{"formula": "RbKTeF6", "sg": "P3", "xc": "r2SCAN with spin–orbit coupling", "spin splitting of the valence band [meV]": 5, "spin-splitting energy ΔE (CB) [meV]": 66, "spin-splitting coefficient α_CB [eV Å]": 0.30}
{"formula": "TlInP2S6", "sg": "P-1", "xc": "r2SCAN with spin–orbit coupling", "spin splitting of the valence band [meV]": 0.00, "coefficient α of the SOC-induced valence-band spin splitting [eV Å]": 0.00, "spin-splitting energy ΔE (CB) [meV]": 0.00, "spin-splitting coefficient α_CB [eV Å]": 0.00}
{"formula": "KYSeS", "sg": "R3m", "xc": "r2SCAN with spin–orbit coupling", "spin splitting of the valence band [meV]": 0.00, "spin-splitting energy ΔE (CB) [meV]": 0.00}
{"formula": "ZnAl2Se2S2", "sg": "C2", "xc": "r2SCAN with spin–orbit coupling", "spin splitting of the valence band [meV]": 8, "coefficient α of the SOC-induced valence-band spin splitting [eV Å]": 0.08, "spin-splitting energy ΔE (CB) [meV]": 0.00, "spin-splitting coefficient α_CB [eV Å]": 0.05}